polar orthorhombic Hf₀.₇₅Zr₀.₂₅O₂ (space group 29) with cation-site Mg at 3.12% and compensating O vacancies on 1.56% of the O sublattice (zero stress, single Hf₂₃Zr₈MgO₆₃ SQS, single domain, axis 1 ∥ long axis, axis 3 ∥ P (fluorite reference)) was studied in GGA-PBEsol (remark: not checked against measurements), where its piezoelectric coefficient e33 equals -1.23 C m⁻², its piezoelectric coefficient e31 equals -1.37 C m⁻², its piezoelectric coefficient e32 equals -1.44 C m⁻², its piezoelectric coefficient e15 equals -0.22 C m⁻² and its piezoelectric coefficient e24 equals 0.68 C m⁻².